{"formula": "NiAl (nickel monoaluminide)", "sg": "Pm3̄m, no. 221", "case": "randomly distributed substitutional F on Ni sites, concentration 24% on the nickel sublattice, 11.8 per 100 sites overall, frozen ions, orientationally averaged", "xc": "PBEsol + Kubo-Greenwood", "remark": "the lattice partly rebuilt itself on relaxing", "residual resistivity [μΩ cm]": 112, "residual resistivity per defect concentration [μΩ cm per % of sites]": 9.5}